DFT results

ωB97X-D3(BJ) run on gaseous MoH2Cl4, name: tetrachlorodihydridomolybdenum (remark: the neutral has a lower form) finished: Mo-H distance (center to ligand) = 1.621 Å, shortest Mo-Cl distance (center to ligand) = 2.236 Å, longest Mo-Cl distance (center to ligand) = 2.282 Å, smallest Cl-Mo-Cl angle = 94 degrees, largest Cl-Mo-Cl angle = 157 degrees, smallest Cl-Mo-H angle = 80 degrees
ωB97X-D3(BJ) run on gas-phase formation of MoHCl3 and SiHCl3 from MoCl4 and SiH2Cl2 via ligand exchange finished: Mo-H distance (new bond in the first product) = 1.65 Å, Mo-H Mayer bond order (new bond in the first product) = 0.98, Hirshfeld charge on the Mo in the first product = 0.57 e, Si-Cl distance (new bond in the second product) = 2.03 Å, Si-Cl Mayer bond order (new bond in the second product) = 1.22, Hirshfeld charge on the Si in the second product = 0.35 e
ωB97X-D3(BJ) run on gas-phase ligand exchange MoO2(acac)2 + Si2H6 → MoH(O)2(acac) + CH3C(O)CHC(CH3)OSiH2SiH3, acac: acetylacetonate finished: Mo-H distance (new bond in the first product) = 1.70 Å, Mo-H Mayer bond order (new bond in the first product) = 0.92, Hirshfeld charge on the Mo in the first product = 0.86 e, Si-O distance (new bond in the second product) = 1.70 Å, Si-O Mayer bond order (new bond in the second product) = 1.09, Hirshfeld charge on the Si at the reaction site in the second product = 0.28 e
ωB97X-D3(BJ) run on the gas-phase ligand exchange Mo(CH2CHCH2)Cp(CO)2 + BH3 → MoHCp(CO)2 + BH2CH2CHCH2 finished: Mo-H distance (new bond in the first product) = 1.67 Å, Mo-H Mayer bond order (new bond in the first product) = 0.80, Hirshfeld charge on the Mo in the first product = 0.36 e, B-C distance (new bond in the second product) = 1.57 Å, B-C Mayer bond order (new bond in the second product) = 1.07, Hirshfeld charge on the B in the second product = 0.10 e